F-43m ZnTe(110) on P-4m2 AlInAs2(112) [zincblende (110)], fit 2 was studied in r2SCAN+rVV10 with HSE06 band edges (remark: not checked against measurements), where its valence offset (film less substrate) equals 0.01 eV and its conduction offset (film less substrate) equals 0.64 eV.
Within r2SCAN+rVV10 with HSE06 band edges, orthorhombic Zn2SnO4(100) [spinel (110)] on tetragonal CdZnTe2(100) [zincblende (110)] is found to have a valence offset (film less substrate) of -2.17 eV and a conduction offset (film less substrate) of -0.88 eV.